| formula | space group | method | Fermi-level density of states [per eV per atom] |
|---|---|---|---|
| La3Rh6Ge5 | Pmmn | DFT-r2SCAN | 0.40 |